First-principles data

formula & space group & functional & E_form [eV atom⁻¹] & experimental value \\
\hline
Cs2ThO3 & C2/m & r2SCAN+rVV10 & -2.77 & - \\
Au₃Zn & Imma & r2SCAN meta-GGA & -0.12 & - \\
MnTaO₄ & P2/c & DFT (PBE) & -2.31 & - \\
Na2CoBr4 & Cmmm & r2SCAN+rVV10 & -1.24 & - \\
Tl2MgSnSe4 & P42/mcm & r2SCAN+rVV10 & -0.69 & - \\
Rh2VAl & Fm-3m & DFT (PBE) & -0.64 & - \\
UO2Br & Cmcm & r2SCAN+rVV10 & -2.95 & - \\
CuAuI₄ & P4₂/m & HSE06 hybrid DFT & -0.19 & - \\
SrGe₂S₅ & Fdd2 & r2SCAN meta-GGA & -0.86 & - \\
Fe₂Si₂O₇ & C2/m & r2SCAN meta-GGA & -2.35 & - \\
TaRe₂SiN₂ & P3̄m1 & r2SCAN meta-GGA & -0.58 & - \\
RbPbF₃ & Pnma & r2SCAN meta-GGA & -2.66 & - \\
Co2O2(SO4)·2H2O & I-4 & r2SCAN+rVV10 & -1.27 & - \\
AuUSe & I4/mmm & DFT (PBE) & -0.66 & - \\
B₂H₆ & P2₁/c & r2SCAN+D4 & -0.04 & - \\
K2CoO3 & C2/m & HSE06 hybrid DFT & -1.30 & - \\
Ba₂SrSnN & R3̄m & DFT-LDA & -0.77 & - \\
As & I-43d & DFT (PBE) & 0.36 & As (yellow): formation enthalpy 14.6 kJ/mol (relative to gray arsenic) \\
Li₂NCl₂ & I4/mmm & r2SCAN meta-GGA & -1.65 & - \\
LaCrGe3 & P63/mmc & DFT (PBE) & -0.45 & - \\
CaTi2O4-type FeCr₂O₄ & - & r2SCAN+U & -2.05 & FeCr2O4 (Fd-3m): formation enthalpy -341.9 kcal/mol (298 K) \\
PbB₂O₃F₂ & Pc & r2SCAN+rVV10 & -2.58 & - \\
AlPS₄ & P222 & r2SCAN+rVV10 & -0.67 & - \\
LaRhAs & I4₁md & r2SCAN+rVV10 & -1.28 & - \\